Q: What does DFT (PBEsol) give for Ca incorporated on the Y sublattice (CaY) in YNbO₄ in No. 13 (site fraction 1/4)?
A: The net spin moment of the cell is 0.914 μB and the largest spin moment on one atom is 0.057 μB.

Task: estimate the HSEsol result for vanadium incorporated on the Ti sublattice in SrTiO₃ in No. 123 (16.7% V-doped, under +1.5% (001) epitaxial strain).
Answer: calculated gap between filled and empty levels 2.085 eV, net spin moment of the cell 1 μB and largest spin moment on one atom 0.752 μB

Task: estimate the DFT (PBE) result for Se substituting for Br in CuBrI in P-4m2 (1 in 8).
Answer: density of states within about 0.4 eV of the Fermi level 0.951 states/eV per atom

Q: What does DFT (PBEsol) give for Al₄BAs₄Sb in No. 8?
A: The bulk modulus is 74 GPa.